DFT results

In2BSb3 in P-3m1, -1% biaxial strain in the (11-20) plane by r2SCAN → volume per atom 24 A^3/atom
Co2Pt2SiGe in P-6m2 by MACE-MPA-0 (machine-learned potential) → volume per atom 13 A^3/atom
Ge5C7 in Cm, -2.25% biaxial strain in the (010) plane by PBEsol → electronic density of states near the Fermi level (within about 0.4 eV) 0.143 states/eV per atom, elastic strain energy 5.661 meV/atom, direction-averaged in-plane stress σip (positive for tension) -3.822 GPa
SnPtS2Se2 in Pm, +1.2% uniaxial strain along [010] by PBE+D3(BJ) → longest S bond length in the first coordination shell 2.614 Å, mean strain normal to the load axis -0.618 %
TaIr2NiSi4 in Pm by PET-OMat-S (machine-learned potential) → volume per atom 14 A^3/atom
InGa5Te6, 2D slab by PBEsol+D3(BJ) → VBM depth below vacuum 5.1 eV
cubic lanthanum indate by HSE06@PBE → theoretical band-gap energy 3.6 eV
AlSb (aluminum antimonide) in Pa-3 by PBEsol → lowest zone-centre optic mode frequency (negative when imaginary) 53.31 cm-1
Cu3Au in Pm-3m, on the lattice of Ag3Au by LDA → electronic density of states near the Fermi level (within about 0.2 eV) 0.329 states/eV per atom
InGa4AlN6 in P3m1 by HSE06@PBE → theoretical band-gap energy 2.0 eV
diaboleite (H4Pb2CuO4Cl2), +2% biaxial strain in the (001) plane by PBEsol → strain along the (001) plane normal -1.456 %
InAl3P4 in Pm, at 0.5 GPa by PBEsol → theoretical band-gap energy 1.4 eV